Ba<sub>3</sub>PAt<sub>2</sub> (space group C2/m) by r²SCAN+rVV10 → formation energy -1.54 eV per atom